Simulation summary

DFT-LDA gives a CuInP₂S₆-type monolayer of CuSbP₂S₆ (with the ferroelectric distortion removed, ferroelectric-phase lattice kept) (remark: not checked against measurements) an energy difference from the polar phase of 179.56 meV per 10-atom cell.